Q: What does r2SCAN on r2SCAN+rVV10 geometries give for a Ti atom (in C8H19O3Ti; bonded to 3 O, and to 2 O of the surface) of the adsorbed product of the step O-Ti(OtBu)3* + H2O → O-Ti(OH)(OtBu)2* + tBuOH (earlier: Ti(OtBu)4 binds at O-H and loses OtBu as tBuOH) on (001)-oriented anatase TiO2 after surface hydroxylation (4.7 × 10¹⁴ terminal OH groups/cm²) (coverage 0.78 per nm²) (remark: the real surface's full reconstruction is left out; the product may have lower forms)?
A: The ground-state partial charge on Ti from Bader analysis is 2.26 e, the Bader charge of Ti with the core hole (hole charge included) is 2.06 e and the number of electrons gained by the adsorbate on core-hole formation from Bader analysis, which overestimates the charge transfer is 0.51.

Q: What does r²SCAN give for a pair made of the oxygen self-interstitial and titanium at the zirconium position (O_{i}–Ti_{Zr}) in monoclinic ZrO2 (#14) (charge -2, atom: Ti with 7 O at 1.86 to 2.62 Å, part of the defect)?
A: The ground-state q_Bader(Ti) is 2.28 e.

Task: estimate the r2SCAN on r2SCAN+rVV10 geometries result for a surface Ti atom (bonded to 5 N, and to Cl of the adsorbate; level with the adsorbate-free surface's top heavy atom; one of 3 alike) beside intact adsorbed WOCl4 on TiN(100) (clean surface) (coverage 0.86 per nm²).
Answer: ground-state partial charge on Ti from Bader analysis 1.85 e, Bader charge of Ti with the core hole (hole charge included) 1.47 e and CLS_max − CLS_min for Ti 2p3/2 over like atoms (initial state) 0.09 eV

Q: What does r2SCAN on r2SCAN+rVV10 geometries give for a surface Ti atom (bonded to 8 Si, and to O and C of the adsorbate; level with the adsorbate-free surface's top heavy atom) beside intact adsorbed Mo(CO)6 on bare C54-TiSi2(001) (coverage 0.64 per nm²) (remark: the thin slab distorts; the surface is metastable, as it has a lower form; at best metastable, as a reacted form is lower)?
A: The ground-state partial charge on Ti from Bader analysis is 1.31 e and the Bader charge of Ti with the core hole (hole charge included) is 0.91 e.